[r2SCAN + a Boltzmann size-effect model] fluorite-type AuGa2, (001) surface orientation, in-plane transport direction orthogonal to [110], no grain boundaries, purely diffuse surface scattering (remark: not checked against measurements; its bulk resistivity comes from a calculation that missed its lab check): square-wire resistivity at 295 K (5 nm wide) = 33.0 μΩ cm, square-wire resistivity at 295 K (10 nm wide) = 21.2 μΩ cm, square-wire resistivity at 295 K (20 nm wide) = 15.4 μΩ cm
[PBEsol + a Boltzmann size-effect model] half-Heusler MgAuSn, orientation-averaged, single crystal, diffuse surface scattering (p = 0) (remark: not checked against measurements; its bulk resistivity comes from a calculation that missed its lab check): square-wire resistivity at 295 K (5 nm wide) = 30.6 μΩ cm, square-wire resistivity at 295 K (10 nm wide) = 18.9 μΩ cm, square-wire resistivity at 295 K (20 nm wide) = 12.9 μΩ cm, square-wire resistivity at 295 K (50 nm wide) = 9.35 μΩ cm